We ran ωB97M-V/C-PCM//B3LYP-D4 on the aqueous cleavage of the Ge-O bond of Ge(GeH3)3-OH (a cluster model of germanium) by HF2⁻ (3 added explicit waters, c(etchant) = 1 mol/L, along the associative path) (remark: this method missed its lab check; no saddle was found, so a constrained structure stands in for it) and found that its TS3 free energy vs. free reactants (Ge-O bond rupture, 25 °C) is 25.9 kJ/mol. We ran ωB97M-V/C-PCM//B3LYP-D4 on the aqueous SiF3-OSi(OH)3 + HF2⁻ reaction (Si–O cleavage, SiO2 cluster model) (2 added explicit waters, c(etchant) = 1 mol/L, along the associative path) (remark: this method missed its lab check; in ωB97M-V/SMD it lies below a neighboring minimum, so is no barrier from that side) and found that its TS3 free energy referenced to the free reactants (H transfer, 25 °C) is -31.2 kJ/mol.